First-principles data

## the reaction Al(CH3)2Cl* → Al(CH3)2* + Cl* on Al/Ni-terminated NiAl(110) precovered with 1.2 iPr-dad per nm², 1.64 nm² cell, iPr-dad: 1,4-diisopropyl-1,4-diazabutadiene
rev-vdW-DF2 results
remark: this method missed its lab check on clean surfaces' barriers; the saddle has no imaginary mode on a rigid slab
activation barrier from the adsorbed reactant: 0.17 eV
energy of the transition state relative to the gas-phase reactant: -1.21 eV

## transition state for diffusion of N into the Mo/Si-terminated tetragonal MoSi2(110) surface, N adlayer at 5.6 atoms nm⁻², 3 per cell, its weakest-bound atom between the most stable site no deeper than 2.15 Å and the most stable site 2.15–4.3 Å deep, other adatoms left on the surface
rev-vdW-DF2 results
vibrational frequency of N in the fixed host (lower of two modes across the path): 405 cm⁻¹
vibrational frequency of N in the fixed host (higher of two modes across the path): 868 cm⁻¹

## CdI2-type HfS2, gadolinium-for-hafnium substitution (GdHf), optimal growth conditions for doping, Gd at -5.91 eV and Hf at -5.1 eV on a chemical-potential scale where the pure elements are 0
r2SCAN+rVV10 with HSE06 band edges results
remark: the guest's 4f shell is frozen; not checked against measurements
formation energy with Fermi level at valence band top (charge +1): 2.33 eV
formation energy with Fermi level at valence band top (charge -1): 1.85 eV
formation energy with Fermi level in mid gap: 0.92 eV

## NiSi (Pnma), O migration by the interstitial mechanism, in the slowest direction, along [100]
r2SCAN+rVV10 + harmonic transition-state theory on rescaled r2SCAN geometries and vibrations results
remark: not checked against measurements
log10 of the diffusivity in m²/s (100 °C): -18.5
log10 of the diffusivity in m²/s (400 °C): -13.1
log10 of the diffusivity in m²/s (800 °C): -10.7
activation energy of diffusion (Arrhenius slope at 400 °C): 0.89 eV
log10 of the diffusion prefactor D0 in m²/s (400 °C): -6.4

## bare β-Si3N4(10-10), C atom (bonded to 2 H, C and O) of intact adsorbed EtOH, coverage 0.76 per nm²
HSE06 ΔSCF on r2SCAN+rVV10 geometries results
remark: not checked against measurements; a bond of the surface opens; less sure, as electrons probably drifted into a level that the hole pulls down
core-level C 1s binding-energy shift (relative to C bonded to 2 H, O and C in gaseous EtOH): 1.72 eV

## amorphous In-Ga-Zn oxide (In:Ga:Zn = 1:2:1), O atom (neighbours Ga at 1.85 Å (which has 4 O), Zn at 1.92 Å (4 O), In at 2.06 Å (4 O); 3.03 Å from the defect) at an O vacancy (charge 0; the missing O was bonded to 1 In, 1 Ga and 1 Zn; nearest metals Ga at 1.7 Å, Zn at 1.7 Å, In at 2.9 Å, Ga at 3.1 Å and Ga at 3.2 Å)
r2SCAN ΔSCF results
remark: not checked against measurements; a learned potential made the glass; includes a lasting rearrangement of the glass
core-level O 1s binding-energy shift (relative to its element's mean in the defect-free film): 0.62 eV

## CH3CH2OH on Ru(0001) with 1.3 DMBD nm⁻² preadsorbed, 1.59 nm² cell, dmbd: 2,3-dimethylbutadiene
r2SCAN+rVV10//rev-vdW-DF2 results
remark: the same calculation in rev-vdW-DF2 missed its lab check on clean surfaces
adsorption energy (negative if bound): -0.91 eV

## clean Si(001)-(2×1) surface with As as the topmost atomic layer, neutral Sn atom on Si's site, surface supercell of 2.36 nm²
HSE06-D3(BJ)//r2SCAN+rVV10 results
remark: r2SCAN+rVV10 missed its lab check; includes a rearrangement of the surface
segregation energy from the ninth atomic layer to the third atomic layer (under a dimer row) (negative if favourable): 0.34 eV

## HfO2 on GaN(0001), O atom (bonded to 2 Hf at 1.90 to 1.94 Å with an angle of 142°; 0.8 Å from the defect's centre; 2.4 Å into the amorphous HfO2 from the interface at the Ga face (0001) of GaN) at an O vacancy (charge 0; 2.5 Å into the amorphous HfO2 from the interface at the Ga face (0001) of GaN) in a stack
HSE06 ΔSCF results
remark: atoms' shifts narrowly missed their lab check; one small model of the interface; atoms move off their sites
core-level O 1s binding-energy shift (relative to the mean line inside the amorphous HfO2 without the defect): -0.90 eV

## amorphous In-Ga-Zn-O (In:Ga:Zn = 1:1:2), Ga atom (with a share of the trapped electrons; neighbours O at 1.85, 2.00 and 2.00 Å; nearest metal In at 2.67 Å; 3.93 Å from the defect) at interstitial H (charge -1; as a hydroxyl; nearest metals Zn at 2.5 Å, Zn at 2.6 Å, Zn at 2.6 Å, Zn at 2.6 Å and In at 2.7 Å)
r2SCAN meta-GGA results
remark: not checked against measurements; a learned potential made the glass; it may ionize in a larger cell; metals trap two of the electrons, and in HSE06 such forms are almost never as stable as charge +1; includes a lasting rearrangement of the glass; without the cell's charged background, about 0.2 eV higher per unit of positive charge; with the core hole its sign may differ
initial-state Ga 1s binding-energy shift (relative to its element's mean in the defect-free film): 0.20 eV
initial-state Ga 1s binding-energy shift (relative to the same atom without the defect): 0.21 eV

## amorphous In-Ga-Zn-O (In:Ga:Zn = 2:1:2), nearest metal to an H on metal at an O vacancy holding one H (charge -1; with two electrons trapped on metals)
HSE06 ΔSCF on r2SCAN geometries results
remark: not checked against measurements; a learned potential made the glass; most sites may ionize in a larger cell; some sites aren't minima in HSE06; some sites include a lasting rearrangement of the glass; most sites are probably less stable than at charge +1
scatter (1σ) of the core-level In 3d binding-energy shift (over 10 sites where that is In): 0.19 eV

## amorphous In-Ga-Zn-O (In:Ga:Zn = 10:1:1), O atom (bonded to 3 In and 1 Ga; 3.68 Å from the defect) at interstitial H (charge -1; as a hydroxyl; nearest metals In at 2.5 Å, In at 2.7 Å, In at 2.8 Å, Ga at 2.8 Å and Ga at 2.9 Å)
HSE06 on r2SCAN geometries results
remark: such values missed their lab check; a learned potential made the glass; it may ionize in a larger cell; metals trap two of the electrons, and in HSE06 such forms are almost never as stable as charge +1
quadrupole coupling C_Q of ¹⁷O: 3.32 MHz